First-principles data

## CoNi2Cu2 (space group P-3m1)
r²SCAN results
quadrupole coupling size (Ni): 0.796 MHz
highest NQR line (Ni): 0.398 MHz
field gradient Vzz (Cu): -0.19 ×10²¹ V/m²
field gradient's asymmetry (Cu): 0.00
quadrupole coupling size (Cu): 1.03 MHz
highest NQR line (Cu): 0.514 MHz

## CaIn6Ga2 (space group C2/m)
r²SCAN results
quadrupole coupling size (Ga): 18.1 MHz
highest NQR line (Ga): 9.04 MHz

## CsRb2CaF5 (space group Immm)
r²SCAN results
quadrupole coupling size (Rb): 15.0 MHz
highest NQR line (Rb): 7.75 MHz
field gradient Vzz (Ca): 0.93 ×10²¹ V/m²
field gradient's asymmetry (Ca): 0.15
quadrupole coupling size (Ca): 0.917 MHz
highest NQR line (Ca): 0.196 MHz

## K2SrGeO4 (space group I-4)
r²SCAN results
quadrupole coupling size (Ge): 17.7 MHz
highest NQR line (Ge): 2.95 MHz
field gradient Vzz (O): 8.24 ×10²¹ V/m²
field gradient's asymmetry (O): 0.44
quadrupole coupling size (O): 5.10 MHz
highest NQR line (O): 1.48 MHz